Formula & Symmetry & Theory & Result \\
\hline
Ti$_{6}$MoZn$_{5}$ & Cmmm & DFT (r2SCAN) & mean imaginary part of the interband dielectric function from 800 to 2500 nm 31 \\
CrMn$_{6}$P$_{4}$ & P$\bar{6}$m2 & DFT (r2SCAN) & Cr 3d orbital occupancy per atom 5.0; mean energy of the filled chromium 3d states measured from the Fermi level -2.11 eV; Mn 3d orbital occupancy per atom 5.9; mean energy of the filled manganese 3d states measured from the Fermi level -2.50 eV; P 3p orbital occupancy per atom 3.8; mean energy of the filled phosphorus 3p states measured from the Fermi level -5.09 eV \\